First-principles data

CoAl (cobalt aluminide) (Pm-3m, no. 221), phosphorus trapped by the aluminum vacancy / RPBE on rescaled r2SCAN geometries (remark: not checked against measurements; run without spin, though r2SCAN would give the crystal moments; the small cell strains the interstitial, raising its energy) / log10 of the vacancies per host atom needed to trap half of the P (100 °C): -95.9 / log10 of the vacancies per host atom needed to trap half of the P (400 °C): -53.1 / log10 of the vacancies per host atom needed to trap half of the P (800 °C): -33.2